| crystal | symmetry | method | remark | net spin moment [μ_B/atom] |
|---|---|---|---|---|
| ITe2W | Pmmn | r²SCAN+rVV10 | - | 0.00 |
| GeIrMg | Pnma | DFT-r2SCAN | - | 0.00 |
| K4SbTe7 | P-4m2 | r²SCAN+rVV10 | - | 0.01 |
| B2PrRu2 | Fddd | DFT-r2SCAN | 4f moments left out | 0.00 |
| Sc2TcRh | Fm-3m | DFT-r2SCAN | - | 0.00 |
| BrMoS | F-43m | r²SCAN+rVV10 | - | 0.00 |
| FeO2Tl | I-42d | r²SCAN+rVV10 | - | 0.00 |
| lead carbonate | R3m | r²SCAN+rVV10 | - | 0.00 |
| BaF6LiRh | P312 | DFT-r2SCAN | - | 0.00 |
| CaO5Te2 | Fmm2 | r²SCAN+rVV10 | - | 0.00 |
| ZrCuSiAs-type AsLaOZn | - | r²SCAN+rVV10 | - | 0.00 |
| Li2PtSi3 | P63/mmc | DFT-r2SCAN | - | 0.00 |
| dilead molybdate | Cc | DFT-r2SCAN | - | 0.00 |
| PaTe | R-3m | DFT-r2SCAN | - | 0.00 |
| HSTl | Cmc21 | HSE06+D3 | - | 0.00 |
| As2CaPb2 | P-3m1 | r²SCAN+rVV10 | - | 0.00 |
| beryllium | R-3m | r²SCAN+rVV10 | - | 0.00 |
| NdO3Tb | P3m1 | DFT-r2SCAN | 4f moments left out | 0.00 |
| La5Mg | P-3m1 | DFT-r2SCAN | - | 0.00 |
| erbium tantalate | I41/amd | DFT-r2SCAN | 4f moments left out | 0.00 |
| Ca2MgN | R-3m | DFT (LDA) | - | 0.00 |
| LuPdZn | P-62m | DFT-PBE | - | 0.00 |
| BLiO4Zn2 | Pc | DFT-r2SCAN | - | 0.00 |
| BMgN2Na | I-4m2 | DFT-r2SCAN | - | 0.00 |